HSE06 on r2SCAN geometries run on a-InGaZnO4 (cooling rate 3 K/ps), In atom (bonded to 6 O; 3.86 Å from the defect) at interstitial H (charge -1; as a hydroxyl; nearest metals Ga at 2.4 Å, In at 2.5 Å, Zn at 2.6 Å, In at 2.6 Å and Ga at 3.5 Å) (remark: such values missed their lab check, which had only other elements; a learned potential made the glass; metals trap two of the electrons, and in HSE06 such forms are almost never as stable as charge +1; includes a lasting rearrangement of the glass) finished: ¹¹⁵In nuclear quadrupole coupling constant (C_Q) = 342 MHz
harmonic transition-state theory on optB88-vdW//rev-vdW-DF2 run on bond scission in CH3NCH* giving CH3N* and CH* on the Si-terminated (111) facet of CoSi2 bearing 13.5 Si adatoms per nm², 1.12 nm² cell (remark: the same calculation in rev-vdW-DF2 missed its lab check on clean surfaces' barriers; the surface itself rearranges) finished: log10 k_fwd (s⁻¹) at 200 °C = 0.6, log10 k_fwd (s⁻¹) at 300 °C = 2.7, log10 k_fwd (s⁻¹) at 400 °C = 4.3, log10 of the backward rate constant in site⁻¹ s⁻¹ at 300 °C and unit coverages = -4.7
r²SCAN run on monoclinic HfO2 (P2_1/c, no. 14), Ta interstitial, net spin 1 μB at charge +2 and 0 μB at charge +1 (remark: such values missed their lab check) finished: FWHM at 0 K of the luminescence from electron capture by a centre of charge +2 = 0.42 eV
rev-vdW-DF2//r2SCAN+rVV10 run on Mo (110), bare, reaction MoO2Cl2 → MoO2Cl2* (between the inhibitors) at a full inhibitor layer of ethanol (bound by EtOH → C2H5O* + ½ H2; 5.9 per nm²), 1.54 nm² cell (remark: not checked against measurements; the inhibitors move aside, over an unknown barrier; the top may be a constrained point on the way into the layer) finished: apparent activation energy relative to the separated reactants = -0.64 eV
harmonic transition-state theory on optB88-vdW//rev-vdW-DF2 run on Langmuir–Hinshelwood step cyclo[C(C(C)(CH3))CCC(CH)CHCH](a) + O(a) → cyclo[C(C(C)(CH3))CCC(C)CHCH](a) + OH(a) over Ru(0001) (remark: the same calculation in rev-vdW-DF2 missed its lab check on barriers) finished: log10 of the site-normalized forward rate constant in s⁻¹ at unit coverages, 200 °C = -4.0, log10 of the site-normalized forward rate constant in s⁻¹ at unit coverages, 300 °C = -0.9, log10 of the site-normalized forward rate constant in s⁻¹ at unit coverages, 400 °C = 1.3, log10 of the backward rate constant in site⁻¹ s⁻¹ at 300 °C and unit coverages = 4.3
PBE0-D3(BJ)//ωB97X-D3(BJ) run on vapor-phase dissociation of [LiH]2 to two LiH molecules (remark: not checked against measurements) finished: 0 K bond dissociation energy = 2.00 eV
r2SCAN on HSE06 geometries run on HfZrO4 (Pc), Al on Hf's site next to a vacancy of O, polar orthorhombic phase, Hf and Zr in alternate (001) planes, charge +2, spin 1/2, on the O site with 2 Hf and 2 Zr at a mean 2.19 Å, about C1 symmetry, nucleus: Zr with 7 O at 2.01 to 2.36 Å, 2.36 Å from the atom with the most spin (remark: the isotropic part lacks core polarization; in a test radical the isotropic part was over 25% off the all-electron value) finished: anisotropic component (A∥ − A_iso)/2 of the ⁹¹Zr hyperfine tensor = -0.70 MHz
r2SCAN+rVV10 run on monoclinic (P21/c) Hf0.5Zr0.5O2 with Ga on 6.25% of the cation sites and compensating vacancies on 1.56% of the O sites, clamped to the polar phase's (001) plane at +3% biaxial strain, in its own lowest orientation, one quasi-random Hf15Zr15Ga2O63 cell finished: effective CN of O = 3.3, mean bond length around O = 2.124 Å
ωB97M-V//r2SCAN+rVV10 run on non-crystalline SiO2 with 4.1 surface OH groups per square nanometer, reaction OH* + OctPO3H2 → C8H18O3P* + H2O (OctPO3H2 = octylphosphonic acid), 2.90 nm² cell (remark: not checked against measurements; one patch of a glass that a learned potential made; the slab has a lower form) finished: ΔEr for forming the adsorbed products from the non-interacting reactants = -1.50 eV, ΔE, separated reactants → separated products = -1.23 eV, E_des of the gaseous product = 0.27 eV
r2SCAN (VASP) run on GaSb (F-43m), P on Sb's site at the antiphase boundary on (110), charge 0 finished: relaxation volume far from the fault = -19.4 Å3
RPBE//rev-vdW-DF2 run on the reaction PtSi(s) + Pt(CH3)2(cod)(g) → Pt2Si(s) + 11/2 C(s) + 9/2 CH4(g), cod: 1,5-cyclooctadiene (remark: this method missed its lab check, putting depositions too far uphill) finished: electronic energy of reaction = -5.04 eV, reaction free energy at 200 °C with each gas at 1 bar = -7.47 eV, reaction free energy at 300 °C with each gas at 1 bar = -7.92 eV, reaction free energy at 400 °C with each gas at 1 bar = -8.36 eV
scalar-relativistic MP2 run on two-atom system of uncharged La and Lu in free space, lowest electronic state found, spin-unrestricted (remark: unlike r2SCAN's) finished: net number of unpaired electrons at 0.6 Å = 2, net number of unpaired electrons at 0.7 Å = 2, net number of unpaired electrons at 1.3 Å = 0.00, net number of unpaired electrons at 1.8 Å = 0.00, net number of unpaired electrons at 2.4 Å = 0.00, net number of unpaired electrons at 2.6 Å = 0.00
transition-state theory on ωB97M-V//PBE0-D3(BJ) run on gas-phase reaction Ti(MeCp)Et3 → Ti(MeCp)HEt2 + C2H4 (remark: not checked against measurements) finished: log10[k∞(200 °C)/s⁻¹] = -1.8, log10[k∞(300 °C)/s⁻¹] = 0.7, log10[k∞(400 °C)/s⁻¹] = 2.5
ωB97M(2)//PBE0-D3(BJ) run on gas-phase reaction PMe2(SiH3) → PMe2 + SiH3 finished: bond dissociation enthalpy at 298 K = 289.1 kJ mol⁻¹
r²SCAN run on Si vacancy near the SiO2/4H-SiC interface, with SiO2 on both polar faces, 3.2 Å into the 4H-SiC from interface 1, the Si face, (0001), of 4H-SiC against SiO2 (remark: one site in one model; one charge is only metastable; the same calculation in HSE06 missed its lab check) finished: -3/-4 trap level above the valence band edge of 4H-SiC = 2.89 eV
HSE06 on r2SCAN geometries run on amorphous multicomponent oxide with In, Ga and Zn cations in a mole ratio of 5:1:3, In atom (neighbours O at 2.03, 2.05, 2.14, 2.16 and 2.46 Å; nearest metal Zn at 2.90 Å; 4.42 Å from the defect) at an O vacancy (charge +1; the missing O was bonded to 2 In, 1 Ga and 1 Zn; nearest metals Ga at 1.8 Å, Zn at 2.0 Å, In at 2.5 Å, In at 3.0 Å and Ga at 3.5 Å) (remark: a learned potential made the glass; this form is never the stable one in HSE06) finished: s-like net spin within the atom's PAW radius = -0.001 electrons, p contribution to the atom's net spin in its projector augmented-wave (PAW) sphere = -0.001 electrons, d-orbital spin population in the atom's PAW sphere = 0.000 electrons
r²SCAN run on cubic W (Im-3m, no. 229), O interstitial finished: relaxation volume V_rel calculated with a supercell of 216 lattice sites = 9.8 Å3, nearest defect atom–W distance = 1.96 Å, Q_Bader(O), defect atom = -1.30 e
B2GP-PLYP-D3(BJ)//ωB97X-D3(BJ) run on gas-phase DEA reaction YI2(OH) + e⁻ → YI(OH) + I⁻ (remark: not checked against measurements) finished: 0 K thermochemical threshold energy = 1.00 eV
LDA run on t-phase ZrO2 (space group P42/nmc) with 12.5 cation% In and 12.5 cation% Nb, stress-free, one quasi-random Zr24In4Nb4O64 cell (remark: the same calculation in r2SCAN+rVV10 missed its lab check) finished: E − E_Pca2_1 = 16.4 meV per formula unit
rev-vdW-DF2//r2SCAN+rVV10 run on initially bare cubic TaN(100), after adsorbing 1.3 F per nm², 0.77 nm² cell (remark: the starting surface has a lower form) finished: electron work function = 4.10 eV, work-function difference, modified minus unmodified surface = 0.59 eV
r²SCAN run on amorphous multicomponent oxide with In, Ga and Zn cations in a mole ratio of 1:4:1, O atom (bonded to 3 Ga and 1 Zn; 2.79 Å from the defect) at an O vacancy (charge 0; the missing O was bonded to 1 In and 2 Ga; nearest metals In at 1.1 Å, Ga at 1.5 Å, Ga at 3.2 Å, Ga at 3.3 Å and Ga at 3.4 Å) (remark: not checked against measurements; a learned potential made the glass; includes a lasting rearrangement of the glass; with the core hole its sign may differ) finished: O 1s XPS binding energy shift (initial-state approximation) referenced to the mean of all O sites in the defect-free film = 0.53 eV, initial-state ΔBE(O 1s) vs. the same atom without the defect = -0.05 eV
detailed balance with unit sticking on r2SCAN+rVV10//rev-vdW-DF2 run on Si2H6(ads) on the mixed Ni–Si termination of NiSi(010) (unit cell edges b < a < c) (remark: the same calculation in rev-vdW-DF2 missed its lab check on binding energies) finished: log10 k_des(200 °C) in s⁻¹ = 4.8, log10 k_des(300 °C) in s⁻¹ = 6.8, log10 k_des(400 °C) in s⁻¹ = 8.2
RPBE run on the Lu adatom on Al/Lu-terminated C15 Al2Lu(110), ideal cut, lowest-energy termination (remark: not checked against measurements; its lowest form is Lu on Al's site plus Al adatom; this ideal face wouldn't be stable in equilibrium) finished: E_form^eff (T = 300 °C, vs. bulk crystal at exact stoichiometry) = 0.39 eV
r²SCAN run on amorphous multicomponent oxide with In, Ga and Zn cations in a mole ratio of 1:2:1, O atom (bonded to 1 In, 1 Ga and 1 Zn; 3.49 Å from the defect) at interstitial H (charge -1; as a hydroxyl; nearest metals Ga at 2.5 Å, Ga at 2.6 Å, Zn at 2.6 Å, In at 2.8 Å and Ga at 2.8 Å) (remark: not checked against measurements; a learned potential made the glass; it may ionize in a larger cell; metals trap two of the electrons, and in HSE06 such forms are almost never as stable as charge +1; without the cell's charged background, about 0.2 eV higher per unit of positive charge; with the core hole its sign may differ) finished: O 1s XPS binding energy shift (initial-state approximation) referenced to the mean of all O sites in the defect-free film = -0.26 eV, initial-state ΔBE(O 1s) vs. the same atom without the defect = -0.11 eV